crystal, symmetry, case, functional, calculated minimum direct energy gap [eV], observed
Mo1 S4 W1, -, "2D slab, uniaxial Δa/a0 = +1.5% at fixed transverse dimensions, with a the shortest lattice vector", HSE06, 2.141, -
Ga1 In1 O6 Sc2, "R3, #146", -1% (11-20) biaxial strain, PBE, 3.970, -
Ga1 Lu1 N3 Y1, "Imm2, #44", under 6 GPa pressure, HSE06@PBE, 2.781, -
Al1 La2 Lu1 O6, "C2/m, #12", -, HSE06@PBE, 6.186, -
Li2 Nb1 O6 Ta1, "R-3, #148", "under uniaxial strain of +1.5% in the [0001] direction, other dimensions fixed", HSE06@PBE, 4.799, -
Na3As-type lithium phosphide, -, +3% (0001) biaxial strain, PBEsol, 2.051, -
rutile hafnium oxide, "P4_2/mnm, #136", -, PBEsol, 3.921, HfO2 (phase not stated): smallest direct gap 5.9 eV
lithium metaarsenite, "P4mm, #99", -, SCAN, 1.706, -
Al1 In1 P2, "R3m, #160", "biaxially strained by +2% in the (0001) plane, cell otherwise fixed", HSE03, 1.670, "Al0.5In0.5P (alloy, F-43m): smallest direct gap 2.61 eV (film, 6e+17 carriers per cm³, p-type cladding layer in laser structure, photoreflectance)"
S5 Se3 Zn8, "P3m1, #156", -, HSE03, 2.446, -
O4 Sn1 Ti1, "C2, #5", -, HSE06, 3.907, -
germanium monosulfide, -, "2D slab, εyy = +1.6%, other strain components zero, y in-plane and ⊥ shortest lattice vector", HSE06@PBE, 2.165, -
SiGe2P4, P21/m, -, HSE06, 0.194, -
Ga1 In5 Se2 Te4, -, "2D slab, +3% in-plane biaxial strain", HSE06, 1.874, -
gallium(III) sulfide, "R-3c, #167", -, PBE, 0.478, "Ga2S3 (α, monoclinic, Cc): optical gap 3.44 eV"
Cs2 Ge1 I6 Pb1, "Fm-3m, #225", -, HSE06@PBE, 1.172, -